Computed values

Crystal; System; Functional; Remark; Result
the aqueous cleavage of the Si-Sn bond of SiF3-SnH3 (a cluster model of SiGeSn) by F⁻; 3 further explicit waters, etchant at 1 mol/L, associative path; DLPNO-CCSD(T)/CBS//B3LYP-D4 plus ωB97M-V/SMD solvation; "this method missed its lab check; the change with temperature is unreliable; rough, as its top isn't a saddle"; log10 of the Eyring rate constant per bond (s⁻¹) at 80 °C and 1 M etchant 6.9
the aqueous cleavage of the Si-N bond of Si(CH2SiH3)(OH)2-NHSiH3 (a cluster model of SiCN) by HF; 3 further explicit waters, etchant at 1 mol/L, associative path; r2SCAN-D4/SMD//B3LYP-D4; "this method missed its lab check; the change with temperature is unreliable; ωB97M-V's Si-N barriers are far below those from measured etch rates"; log10 of the Eyring rate constant per bond (s⁻¹) at 80 °C and 1 M etchant 4.3
aqueous oxidation of the Si-Si bond of Si(OSiH3)(SiH3)2-SiH3 (a cluster model of silicon under its native oxide) by H2O2; reactants plus 3 explicit H2O, etchant conc. 1 M, multistep oxidative route; PBE0-D3(BJ)/SMD//B3LYP-D4; "this method missed its lab check; the change with temperature is unreliable"; log10 of the Eyring rate constant per bond (s⁻¹) at 80 °C and 1 M etchant -2.7
wet-chemical oxidation of SiGe by aqueous peracetic acid as modeled at the Si-H bond of the SiH(GeH3)F-H cluster; reactants plus 3 explicit H2O, etchant conc. 1 M, multistep oxidative route; r2SCAN-D4/SMD//B3LYP-D4; "this method missed its lab check; the change with temperature is unreliable"; log10 of the Eyring rate constant per bond (s⁻¹) at 80 °C and 1 M etchant 5.1
aqueous cleavage of the Si-O bond of Si(OH)3-OCH3 (a cluster model of deposited SiO2) by HF; 1 M etchant, 3 more waters treated explicitly, associative channel; r2SCAN-D4/SMD//B3LYP-D4; "this method missed its lab check; the change with temperature is unreliable"; log10 of the Eyring rate constant per bond (s⁻¹) at 80 °C and 1 M etchant 3.0
the aqueous cleavage of the Si-Si bond of Si(SiH3)2(OH)-SiH3 (a cluster model of silicon) by HF2⁻; 4 further explicit waters, etchant at 1 mol/L, associative path; LC-ωPBE-D3(BJ)/SMD//B3LYP-D4; "this method missed its lab check; the change with temperature is unreliable"; log10 of the Eyring rate constant per bond (s⁻¹) at 80 °C and 1 M etchant -2.3
aqueous WO2(OH)-OWO2OH + OH⁻ reaction (W–O cleavage, WO3 cluster model); no further explicit waters, etchant at 1 mol/L, hydrolysis; ωB97M-V/C-PCM//B3LYP-D4; "this method missed its lab check; the change with temperature is unreliable; the metal has fewer neighbors than in many solids, so may react far more easily than its film; the metal may hold too few waters; with so few waters the separated reactants lie too high, so the etchant seems too reactive; ωB97M-V's barriers on metals are below measured ones; forms with a further bridge, which can be much lower, were left out"; log10 of the Eyring rate constant per bond (s⁻¹) at 80 °C and 1 M etchant 9.3
H2PO4⁻-promoted hydrolytic scission of the Si–N bond of the Si3N4 model cluster Si(NH2)3-NH2 in water; 1 M etchant, 3 more waters treated explicitly, associative channel; ωB97M-V/C-PCM//B3LYP-D4; "this method missed its lab check; the change with temperature is unreliable; ωB97M-V's Si-N barriers are far below those from measured etch rates"; "log10 of the Eyring rate constant per bond (s⁻¹) at 80 °C and 1 M etchant 3.0; log10 of the Eyring rate constant per bond (s⁻¹) at 160 °C and 1 M etchant 4.8"
the aqueous cleavage of the Ge-O bond of Ge(OH)2F-OGe(OH)3 (a cluster model of GeO2) by water; 3 further explicit waters, in pure water, associative path; LC-ωPBE-D3(BJ)/SMD//B3LYP-D4; "this method missed its lab check; the change with temperature is unreliable"; "log10 k (Eyring, per bond, k in s⁻¹, 80 °C, pure water) 7.9; log10 k (Eyring, per bond, k in s⁻¹, 160 °C, pure water) 7.0"
HCl-induced splitting of the Si–N bond in a water-solvated silicon nitride cluster (Si(NH2)2F-NHSiH3); associative reaction path, 1 M etchant as a preformed complex, 3 added explicit waters; LC-ωPBE-D3(BJ)/SMD//B3LYP-D4; "this method missed its lab check; the change with temperature is unreliable; probably overstates the barrier, as another protonated group would leave first; ωB97M-V's Si-N barriers are far below those from measured etch rates"; common logarithm of the transition-state theory (TST) rate per bond per second with 1 molar pre-associated etchant at 80 °C -5.0
aqueous cleavage of the Ge-Ge bond of GeH2(GeH3)-GeH3 (a cluster model of germanium) by water (helped by F⁻); with 3 extra water molecules treated explicitly, 1 mol L⁻¹ etchant, direct pathway involving no adduct; PBE0-D3(BJ)/SMD//B3LYP-D4; "this method missed its lab check; the change with temperature is unreliable; ωB97M-V's barriers for Ge and SiGe are far above those from measured etch rates"; log10 of the Eyring rate constant per bond (s⁻¹) at 80 °C and 1 M etchant -10.7
the aqueous cleavage of the Si-C bond of Si(OH)3-CH2SiH3 (a cluster model of SiC or SiCO) by HF; 4 further explicit waters, etchant at 1 mol/L, dissociative path; PBE0-D3(BJ)/SMD//B3LYP-D4; "this method missed its lab check; the change with temperature is unreliable"; log10 of the Eyring rate constant per bond (s⁻¹) at 80 °C and 1 M etchant -11.2
aqueous cleavage of the Si-O bond of Si(CH2SiH3)(OH)2-OSiH3 (a cluster model of a low-k film or a silane's monolayer) by HF with H3O⁺; associative reaction path, 1 M etchant as a preformed complex, 3 added explicit waters; LC-ωPBE-D3(BJ)/SMD//B3LYP-D4; "this method missed its lab check; the change with temperature is unreliable"; common logarithm of the transition-state theory (TST) rate per bond per second with 1 molar pre-associated etchant at 80 °C -0.1
aqueous cleavage of the Si-O bond of SiF3-OB(OH)3⁻ (a cluster model of borosilicate glass) by HF with H3O⁺; associative reaction path, 1 M etchant as a preformed complex, 3 added explicit waters; LC-ωPBE-D3(BJ)/SMD//B3LYP-D4; "this method missed its lab check; the change with temperature is unreliable"; common logarithm of the transition-state theory (TST) rate per bond per second with 1 molar pre-associated etchant at 80 °C 8.2
In–P bond-breaking reaction of the InP model cluster In(OH)2(H2O)-PH2 with AcOH in water; plus 3 explicit H2O, etchant conc. 1 M, route beginning with attachment of the incoming group to the metal; LC-ωPBE-D3(BJ)/SMD//B3LYP-D4; "this method missed its lab check; the change with temperature is unreliable; the metal has fewer neighbors than in many solids, so may react far more easily than its film; the metal may hold too few waters; ωB97M-V's barriers on metals are below measured ones"; log10 of the Eyring rate constant per bond (s⁻¹) at 80 °C and 1 M etchant 0.2
Si(OH)3-F + H3O⁺(aq) (acid hydrolysis, Si–F cleavage); 1 M etchant, 3 more waters treated explicitly, associative channel; r2SCAN-D4/SMD//B3LYP-D4; "this method missed its lab check; the change with temperature is unreliable; probably too high, as the hydronium must stay beside the bond"; "log10 of the Eyring rate constant per bond (s⁻¹) at 80 °C and 1 M etchant -2.1; log10 of the Eyring rate constant per bond (s⁻¹) at 160 °C and 1 M etchant -1.2"
aqueous reaction of water with the SiO2 model cluster Si(OH)3-OSiF3 that breaks the Si–O bond; 3 additional explicit water molecules, pure water, associative mechanism; PBE0-D3(BJ)/SMD//B3LYP-D4; "this method missed its lab check; the change with temperature is unreliable"; "log10 k (Eyring, per bond, k in s⁻¹, 80 °C, pure water) 0.5; log10 k (Eyring, per bond, k in s⁻¹, 160 °C, pure water) 1.0"
aqueous cleavage of the Si-N bond of Si(OPO(OH)2)(OH)2-NHSiH3 (a cluster model of nitride in phosphoric acid) by water; 3 additional explicit water molecules, pure water, associative mechanism; r2SCAN-D4/SMD//B3LYP-D4; "this method missed its lab check; the change with temperature is unreliable; ωB97M-V's Si-N barriers are far below those from measured etch rates"; "log10 k (Eyring, per bond, k in s⁻¹, 80 °C, pure water) 7.5; log10 k (Eyring, per bond, k in s⁻¹, 160 °C, pure water) 8.3"
oxidation of the SiGe model compound SiH2(GeH3)–H at the Si–H bond with HO2⁻ in aqueous solution; reactants plus 3 explicit H2O, etchant conc. 1 M, multistep oxidative route; PBE0-D3(BJ)/SMD//B3LYP-D4; "this method missed its lab check; the change with temperature is unreliable"; log10 of the Eyring rate constant per bond (s⁻¹) at 80 °C and 1 M etchant 1.3
aqueous-phase Zn–O bond scission by HCl in the Zn(OH)(H2O)2–OIn(OH)2(H2O) cluster model of In-, Ga-, Zn- or Sn-based oxides (IGZO, ITO, etc.); pathway with the new ligand coordinating to the metal first, 3 additional explicit waters, preformed etchant complex at 1 mol/L; r2SCAN-D4/SMD//B3LYP-D4; "this method missed its lab check; the change with temperature is unreliable; the metal has fewer neighbors than in many solids, so may react far more easily than its film; the metal may hold too few waters; ωB97M-V's barriers on metals are below measured ones; forms with a further bridge, which can be much lower, were left out"; common logarithm of the transition-state theory (TST) rate per bond per second with 1 molar pre-associated etchant at 80 °C 8.7
silicon–carbon bond scission by the OH⁻ ion in water for SiC or SiCO modeled as the cluster Si(OH)3-CH2SiH3; no further explicit waters, etchant at 1 mol/L, associative path; ωB97M-V/C-PCM//B3LYP-D4; "this method missed its lab check; the change with temperature is unreliable; with so few waters the separated reactants lie too high, so the etchant seems too reactive"; log10 of the Eyring rate constant per bond (s⁻¹) at 80 °C and 1 M etchant 2.4
rupture of the silicon–oxygen bond of the low-k organosilicate model compound Si(CH3)2(OH)-OSiH3 by the F⁻ anion in an aqueous medium; 1 M etchant, 3 more waters treated explicitly, associative channel; LC-ωPBE-D3(BJ)/SMD//B3LYP-D4; "this method missed its lab check; the change with temperature is unreliable"; log10 of the Eyring rate constant per bond (s⁻¹) at 80 °C and 1 M etchant -2.0
Si–Si scission by 2 HF(aq) in Si(SiH3)(OH)2-SiH3 (Si cluster model); associative reaction path, 1 M etchant as a preformed complex, 3 added explicit waters; LC-ωPBE-D3(BJ)/SMD//B3LYP-D4; "this method missed its lab check; the change with temperature is unreliable"; common logarithm of the transition-state theory (TST) rate per bond per second with 1 molar pre-associated etchant at 80 °C -2.7
the aqueous cleavage of the Ge-O bond of GeH2(GeH3)-OH (a cluster model of germanium) by HF; 3 further explicit waters, etchant at 1 mol/L, associative path; LC-ωPBE-D3(BJ)/SMD//B3LYP-D4; "this method missed its lab check; the change with temperature is unreliable"; log10 of the Eyring rate constant per bond (s⁻¹) at 80 °C and 1 M etchant 1.8
HF-aided reaction of Si(NH2)3-N(SiH3)2 (SiN cluster model) with liquid water to break the Si-N bond; 1 M etchant, 3 more waters treated explicitly, associative channel; LC-ωPBE-D3(BJ)/SMD//B3LYP-D4; "this method missed its lab check; the change with temperature is unreliable; probably overstates the barrier, as another protonated group would leave first; ωB97M-V's Si-N barriers are far below those from measured etch rates"; log10 of the Eyring rate constant per bond (s⁻¹) at 80 °C and 1 M etchant -0.3
aqueous cleavage of the Si-Si bond of SiH-Si under the dimer of a nine-atom cage cut from Si(100) and capped with H (a cluster model of silicon) by water; neat H₂O, direct path not via an adduct, 3 added explicit H₂O; LC-ωPBE-D3(BJ)/SMD//B3LYP-D4; "this method missed its lab check; the change with temperature is unreliable"; "log10 k (Eyring, per bond, k in s⁻¹, 80 °C, pure water) -9.3; log10 k (Eyring, per bond, k in s⁻¹, 160 °C, pure water) -6.8"
Si–O bond cleavage in Si(OSiH3)F2-OSiH3 (a cluster model of SiO2) by HF in aqueous solution; 1 M etchant, 3 more waters treated explicitly, associative channel; r2SCAN-D4/SMD//B3LYP-D4; "this method missed its lab check; the change with temperature is unreliable"; log10 of the Eyring rate constant per bond (s⁻¹) at 80 °C and 1 M etchant 5.1
Si–Ge bond cleavage in SiH(OH)2-GeH3 (a cluster model of SiGe) by HF in aqueous solution; 1 M etchant, 3 more waters treated explicitly, associative channel; LC-ωPBE-D3(BJ)/SMD//B3LYP-D4; "this method missed its lab check; the change with temperature is unreliable; ωB97M-V's barriers for Ge and SiGe are far above those from measured etch rates"; log10 of the Eyring rate constant per bond (s⁻¹) at 80 °C and 1 M etchant 0.4
aqueous GeH(GeH3)F-H + HF2⁻ reaction (Ge–H scission in a cluster model of Ge); with 3 extra water molecules treated explicitly, 1 mol L⁻¹ etchant, direct pathway involving no adduct; LC-ωPBE-D3(BJ)/SMD//B3LYP-D4; "this method missed its lab check; the change with temperature is unreliable; ωB97M-V's barriers for Ge and SiGe are far above those from measured etch rates"; log10 of the Eyring rate constant per bond (s⁻¹) at 80 °C and 1 M etchant -7.5
the aqueous oxidation of the Si-Si bond of SiH2(OH)-Si(OH)3 (a cluster model of silicon) by H2O2; 3 further explicit waters, etchant at 1 mol/L, multistep oxidation; r2SCAN-D4/SMD//B3LYP-D4; "this method missed its lab check; the change with temperature is unreliable"; log10 of the Eyring rate constant per bond (s⁻¹) at 80 °C and 1 M etchant 2.1
aqueous cleavage of the Si-Si bond of Si(SiH3)(PH2)(OH)-SiH3 (a cluster model of silicon with phosphorus) by OH⁻; 1 M etchant, 3 more waters treated explicitly, associative channel; r2SCAN-D4/SMD//B3LYP-D4; "this method missed its lab check; the change with temperature is unreliable"; log10 of the Eyring rate constant per bond (s⁻¹) at 80 °C and 1 M etchant 3.4
aqueous oxidation of the Si-C bond of Si(OH)3-CH3 (a cluster model of a low-k organosilicate) by peracetic acid; reactants plus 3 explicit H2O, etchant conc. 1 M, multistep oxidative route; r2SCAN-D4/SMD//B3LYP-D4; "this method missed its lab check; the change with temperature is unreliable"; log10 of the Eyring rate constant per bond (s⁻¹) at 80 °C and 1 M etchant -3.2